DFT results

Calculations on Ag1 Ga2 Sc2 (space group C2/m, #12) with r²SCAN yield a nearest neighbours (Ga–Ga) of 2.46 Å, a nearest neighbours (Ag–Ga) of 2.53 Å and a nearest neighbours (Sc–Ga) of 2.86 Å.
With r²SCAN, we obtain for Pu2Rh3Si (space group R-3m) a nearest neighbours (Rh–Si) of 2.50 Å and a nearest neighbours (Pu–Pu) of 2.78 Å.
With r²SCAN+rVV10, we obtain for Cs1 S8 Y5 (space group C2/m, #12) a nearest neighbours (Y–S) of 2.65 Å and a nearest neighbours (Cs–S) of 3.64 Å.
With r²SCAN+rVV10, we obtain for Ba5 Zn3 (space group P4/mmm, #123) a nearest neighbours (Ba–Zn) of 3.44 Å.
Calculations on In2 Sc2 Zn1 (space group Amm2, #38) with r²SCAN yield a nearest neighbours (Zn–In) of 2.65 Å, a nearest neighbours (Sc–Zn) of 3.00 Å and a nearest neighbours (Sc–In) of 3.06 Å.
With r²SCAN, we obtain for Fe2CoSi (space group Pmmm) a nearest neighbours (Co–Si) of 2.42 Å and a nearest neighbours (Fe–Fe) of 2.42 Å.
Calculations on Au3 V1 (space group P4/nmm, #129) with r²SCAN yield a nearest neighbours (V–Au) of 2.71 Å and a nearest neighbours (Au–Au) of 2.84 Å.
Calculations on BaCu2GaSn (space group P4/nmm) with r²SCAN yield a nearest neighbours (Cu–Ga) of 2.52 Å, a nearest neighbours (Cu–Sn) of 2.75 Å and a nearest neighbours (Ba–Cu) of 3.37 Å.
With r²SCAN, we obtain for Ba1 Pd2 Zn2 (space group Fddd, #70) a nearest neighbours (Pd–Zn) of 2.50 Å and a nearest neighbours (Ba–Zn) of 3.40 Å.
With r²SCAN+rVV10, we obtain for As2 Bi3 Te1 Y6 (space group C2/m, #12) a nearest neighbours (Y–As) of 2.91 Å, a nearest neighbours (Y–Bi) of 3.03 Å and a nearest neighbours (Y–Te) of 3.08 Å.
Calculations on C11H12O5S (space group P-1) with r²SCAN+rVV10 yield a nearest neighbours (H–O) of 1.01 Å, a nearest neighbours (C–H) of 1.08 Å, a nearest neighbours (C–O) of 1.22 Å, a nearest neighbours (C–C) of 1.39 Å and a nearest neighbours (O–S) of 1.45 Å.
With r²SCAN, we obtain for Cu1 In1 La1 Pd1 (space group R3m, #160) a nearest neighbours (Cu–In) of 2.70 Å, a nearest neighbours (Pd–In) of 2.76 Å and a nearest neighbours (La–Cu) of 2.91 Å.
Calculations on Cs1 K1 O3 Sn1 (space group C2/c, #15) with r²SCAN yield a nearest neighbours (Sn–O) of 1.94 Å, a nearest neighbours (K–O) of 2.61 Å and a nearest neighbours (Cs–O) of 3.01 Å.
With r²SCAN+U, we obtain for C2 Cu1 O6 Rb2 (space group C2/m, #12) a nearest neighbours (C–O) of 1.25 Å, a nearest neighbours (Cu–O) of 1.95 Å and a nearest neighbours (Rb–O) of 2.85 Å.
With r²SCAN+U, we obtain for SrCu2(BO3)2 (space group I4/mcm) a nearest neighbours (B–O) of 1.36 Å, a nearest neighbours (Cu–O) of 1.92 Å and a nearest neighbours (Sr–O) of 2.63 Å.
Calculations on Au1 La2 Sb1 (space group Cmcm, #63) with r²SCAN+rVV10 yield a nearest neighbours (Au–Au) of 3.10 Å and a nearest neighbours (La–Sb) of 3.15 Å.
With r²SCAN, we obtain for Ga3Al (space group Cmmm) a nearest neighbours (Ga–Al) of 2.88 Å and a nearest neighbours (Ga–Ga) of 2.88 Å.
With r²SCAN, we obtain for Ge2 Mg2 Rh1 (space group C2/m, #12) a nearest neighbours (Rh–Ge) of 2.41 Å, a nearest neighbours (Mg–Ge) of 2.79 Å and a nearest neighbours (Mg–Rh) of 2.82 Å.
With r²SCAN, we obtain for O10 Pa1 Pu4 (space group I4/m, #87) a nearest neighbours (Pa–O) of 2.30 Å and a nearest neighbours (Pu–O) of 2.34 Å.
Calculations on Ru2 Sc2 Y1 (space group P4/mbm, #127) with r²SCAN yield a nearest neighbours (Sc–Ru) of 2.75 Å and a nearest neighbours (Y–Ru) of 2.90 Å.
Calculations on KSrTbBr6 (space group P-31c) with r²SCAN+rVV10 yield a nearest neighbours (Tb–Br) of 2.81 Å, a nearest neighbours (Sr–Br) of 3.03 Å and a nearest neighbours (K–Br) of 3.25 Å.
With r²SCAN+U, we obtain for Cs2 F6 Mn1 Na1 (space group I4/mmm, #139) a nearest neighbours (Mn–F) of 1.88 Å, a nearest neighbours (Na–F) of 2.31 Å and a nearest neighbours (Cs–F) of 3.06 Å.
Calculations on Bi2 I2 S1 Te1 (space group Pm, #6) with r²SCAN+rVV10 yield a nearest neighbours (Bi–S) of 2.69 Å, a nearest neighbours (Bi–Te) of 3.01 Å and a nearest neighbours (Bi–I) of 3.24 Å.
Calculations on Ga6 Pd1 Y2 (space group Fm-3m, #225) with r²SCAN yield a nearest neighbours (Pd–Ga) of 2.50 Å and a nearest neighbours (Y–Ga) of 3.11 Å.